Computed values

| compound | space group | case | method | remark | result |
|---|---|---|---|---|---|
| Ge5SnS5Se | P3m1 | -4.5% biaxial strain in the (10-10) plane | DFT-PBEsol | doubtful: the cells may differ in a second way, such as a distortion that only some of them made, so their differences needn't come from the stated change | volume per atom 19.8 Å3/atom |
| Nb4Ru2NiAl9 | P4mm, tetragonal | - | PET-OMat-S (machine-learned potential) | - | enthalpy of formation -0.31 eV per atom |